compound & space group & case & theory & remark & volume [Å³/atom] \\
\hline
ordered Zr$_{2.5}$Ti$_{1.5}$CoAg$_{3}$ & I4mm & - & PET-OMat-S (machine-learned potential) & - & 18.0 \\
Pt$_{5}$RhRu$_{4}$ & P4/mmm & - & hybrid DFT (HSE06) & - & 14.2 \\
Ag$_{5}$Li$_{3}$ & P4/mmm & - & optB88-vdW & - & 17.6 \\
Ag$_{7}$Pb$_{3}$ & C2/m & under 10 GPa & EAM (force field) & - & 18.8 \\
Sn2SeTe & Pmn21 & - & vdW-DF3-opt1 & - & 29.1 \\
Ag$_{2}$CeN$_{2}$ & P-3m1 & +1.2% equibiaxial strain in (0001) & MACE-MPA-0 (machine-learned potential) & - & 15.9 \\
HfPtO4 & Cmmm & - & SevenNet-l3i5 (machine-learned potential) & - & 12.1 \\
AlCoHgRh & F-43m & - & DFT (r2SCAN) & doubtful: the cells may be in different spin or electronic states, so their differences needn't come from the stated change & 14.9 \\
Co$_{6}$MnRu$_{5}$ & Cmmm & - & DFT-PBEsol & - & 11.5 \\
Sr3ZnBi2O9 & P-3m1 & - & hybrid DFT (HSE06) & - & 13.9 \\
PtZn$_{7}$ & Fm-3m & +1.5% equibiaxial strain in (110) & WC & doubtful: the k-mesh, or the interpolation on it, may be too coarse & 13.8 \\
B$_{2}$Hf$_{3}$N & P-3m1 & - & hybrid DFT (HSE06) & - & 13.1 \\